tetragonal Mg8Bi in I4/mmm, tetragonal | r2SCAN | EFG tensor eigenvalue V_zz for Bi: -14.4 ×10²¹ V/m² | η of the EFG at Bi: 0.00 | abs(C_Q) for Bi: 147 MHz | position of the highest-frequency peak in the bismuth NQR spectrum: 24.5 MHz
cubic ScZrFe4 in F-43m, cubic | r2SCAN | EFG tensor eigenvalue V_zz for Sc: 0.00 ×10²¹ V/m² | EFG tensor eigenvalue V_zz for Zr: 0.00 ×10²¹ V/m² | EFG tensor eigenvalue V_zz for Fe: -6.19 ×10²¹ V/m² | η of the EFG at Fe: 0.00
monoclinic WNi4Cu in C2/m, monoclinic | r2SCAN | EFG tensor eigenvalue V_zz for W: -9.53 ×10²¹ V/m² | η of the EFG at W: 0.90 | EFG tensor eigenvalue V_zz for Cu: 2.91 ×10²¹ V/m² | η of the EFG at Cu: 0.43 | abs(C_Q) for Cu: 15.5 MHz | position of the highest-frequency peak in the copper NQR spectrum: 7.97 MHz
FeMoO4F in C2/c | r2SCAN+U | EFG tensor eigenvalue V_zz for F: 11.8 ×10²¹ V/m² | η of the EFG at F: 0.14
K2LiBiCl6 in P21/c | r2SCAN+rVV10 | EFG tensor eigenvalue V_zz for K: -0.71 ×10²¹ V/m² | η of the EFG at K: 0.23 | abs(C_Q) for K: 1.04 MHz | position of the highest-frequency peak in the potassium NQR spectrum: 0.522 MHz | EFG tensor eigenvalue V_zz for Li: -0.02 ×10²¹ V/m² | η of the EFG at Li: 0.67
orthorhombic LaIrAl in Pnma, orthorhombic | r2SCAN | EFG tensor eigenvalue V_zz for La: -6.98 ×10²¹ V/m² | η of the EFG at La: 0.52 | abs(C_Q) for La: 34.7 MHz | position of the highest-frequency peak in the lanthanum NQR spectrum: 7.23 MHz | EFG tensor eigenvalue V_zz for Al: -2.31 ×10²¹ V/m² | η of the EFG at Al: 0.60
triclinic MgV3(SO4)6 in P1, triclinic | r2SCAN+U | EFG tensor eigenvalue V_zz for Mg: -0.38 ×10²¹ V/m² | η of the EFG at Mg: 0.92 | abs(C_Q) for Mg: 1.85 MHz | position of the highest-frequency peak in the magnesium NQR spectrum: 0.495 MHz
monoclinic MgUF5 in C2/c, monoclinic | r2SCAN+U | EFG tensor eigenvalue V_zz for Mg: -1.37 ×10²¹ V/m² | η of the EFG at Mg: 0.66 | abs(C_Q) for Mg: 6.61 MHz | position of the highest-frequency peak in the magnesium NQR spectrum: 1.85 MHz
Ta2BC in Cmcm | r2SCAN | EFG tensor eigenvalue V_zz for B: -0.53 ×10²¹ V/m² | η of the EFG at B: 0.56 | abs(C_Q) for B: 0.524 MHz | position of the highest-frequency peak in the boron NQR spectrum: 0.275 MHz | EFG tensor eigenvalue V_zz for C: -1.03 ×10²¹ V/m² | η of the EFG at C: 0.09
orthorhombic SiSeS in Ima2, orthorhombic | r2SCAN+rVV10 | EFG tensor eigenvalue V_zz for Si: 0.35 ×10²¹ V/m² | η of the EFG at Si: 0.62 | EFG tensor eigenvalue V_zz for Se: -31.9 ×10²¹ V/m² | η of the EFG at Se: 0.40 | EFG tensor eigenvalue V_zz for S: -12.7 ×10²¹ V/m² | η of the EFG at S: 0.67
SbAsSe3 in Pnma | r2SCAN+rVV10 | EFG tensor eigenvalue V_zz for Sb: -17.8 ×10²¹ V/m² | η of the EFG at Sb: 0.19 | abs(C_Q) for Sb: 234 MHz | position of the highest-frequency peak in the antimony NQR spectrum: 69.6 MHz | EFG tensor eigenvalue V_zz for As: -1.76 ×10²¹ V/m² | η of the EFG at As: 0.05
monoclinic Cm(NO3)(SO4)·3H2O in P2_1/m, monoclinic | r2SCAN+rVV10 | EFG tensor eigenvalue V_zz for N: -0.61 ×10²¹ V/m² | η of the EFG at N: 0.29 | abs(C_Q) for N: 0.301 MHz | position of the highest-frequency peak in the nitrogen NQR spectrum: 0.248 MHz | EFG tensor eigenvalue V_zz for S: 0.62 ×10²¹ V/m² | η of the EFG at S: 0.35